Crystal, Symmetry, System, Method, Remark, Result
zinc-blende SiC, -, "interstitial C, 3C polytype, charge 0, spin 1, about D2d symmetry, nucleus: C with 4 Si at 1.85 to 1.90 Å, 2.75 Å from the atom with the most spin, mean of 8 alike", r2SCAN on HSE06 geometries, -, net spin on the atom (in its Voronoi cell) 0.030 electrons
monoclinic HfO2, -, "complex of a N-for-O substitution and an O monovacancy, charge 0, spin 1/2, on the O site with 4 Hf at a mean 2.20 Å and the O site with 3 Hf at a mean 2.08 Å, about C1 symmetry, nucleus: Hf with 5 O at 2.05 to 2.25 Å and 1 N at 2.08 Å, 3.44 Å from the atom with the most spin", r2SCAN on HSE06 geometries, -, net spin on the atom (in its Voronoi cell) 0.168 electrons
HfZrO4, Pc, "complex of an O monovacancy and H in an interstitial position, polar orthorhombic phase, Hf and Zr in alternate (001) planes, charge -2, spin 1/2, on the O site with 1 Hf and 2 Zr at a mean 2.11 Å, about C1 symmetry, nucleus: Hf with 7 O at 2.02 to 2.28 Å, 3.39 Å from the atom with the most spin", PBEsol on HSE06 geometries, -, net spin on the atom (in its Voronoi cell) -0.009 electrons
Si2N2O, Cmc21, "F on O's site next to a vacancy of Si, charge -1, spin 1, about C1 symmetry, nucleus: Si with 1 O at 1.62 Å and 3 N at 1.68 to 1.74 Å, 1.68 Å from the atom with the most spin", HSE06 hybrid DFT, -, net spin on the atom (in its Voronoi cell) 0.007 electrons; net s spin on the atom (in its PAW sphere) -0.003 electrons; net p spin on the atom (in its PAW sphere) -0.004 electrons; net d spin on the atom (in its PAW sphere) 0.011 electrons
diamond cubic Si, Fd-3m, "Au on Si's site next to N on Si's site, charge -1, spin 1/2, about Cs symmetry, nucleus: Si with 4 Si at 2.36 to 2.37 Å, 5.9 Å from the atom with the most spin, mean of 2 alike", r2SCAN on HSE06 geometries, -, net spin on the atom (in its Voronoi cell) 0.035 electrons
beta-Si3N4, -, "complex of a Si monovacancy and O in an interstitial position, charge +3, spin 1/2, about C1 symmetry, nucleus: Si with 4 N at 1.72 to 1.83 Å, 2.74 Å from the atom with the most spin", PBEsol on HSE06 geometries, -, net spin on the atom (in its Voronoi cell) 0.012 electrons
zinc-blende SiGe, F-43m, "interstitial H next to interstitial O, an ordered alloy, charge 0, spin 1/2, about Cs symmetry, nucleus: Si with 4 Ge at 2.40 Å, 6.0 Å from the atom with the most spin, mean of 2 alike", r2SCAN on HSE06 geometries, this charge is never the stable one, net spin on the atom (in its Voronoi cell) 0.018 electrons
alpha-quartz SiO2, P3221, "C on O's site next to interstitial Cu, charge 0, spin 1/2, about C1 symmetry, nucleus: Cu with 1 C at 1.82 Å and 1 O at 1.94 Å, part of the defect, 1.82 Å from the atom with the most spin", PBEsol on HSE06 geometries, -, net spin on the atom (in its Voronoi cell) 0.172 electrons
diamond-cubic Ge, Fd-3m, "single vacancy, at the measured lattice, charge -3, spin 1/2, about C1 symmetry, nucleus: Ge with 3 Ge at 2.49 to 2.54 Å, 3.19 Å from the atom with the most spin", PBEsol on HSE06 geometries, probably depends on the cell's size; sensitive to the k-mesh, net spin on the atom (in its Voronoi cell) 0.084 electrons
zircon-type ZrSiO4, -, "Zr monovacancy, charge +1, spin 1/2, about C1 symmetry, nucleus: Zr with 8 O at 2.00 to 2.38 Å, 2.38 Å from the atom with the most spin", HSE06 hybrid DFT, the state is in doubt, net spin on the atom (in its Voronoi cell) -0.009 electrons; net s spin on the atom (in its PAW sphere) -0.002 electrons; net p spin on the atom (in its PAW sphere) -0.001 electrons; net d spin on the atom (in its PAW sphere) -0.006 electrons
zinc-blende GaP, F-43m, "Ga monovacancy, charge -2, spin 1/2, about C3v symmetry, nucleus: Ga with 4 P at 2.32 to 2.39 Å, 4.48 Å from the atom with the most spin, mean of 6 alike", r2SCAN on HSE06 geometries, -, net spin on the atom (in its Voronoi cell) -0.001 electrons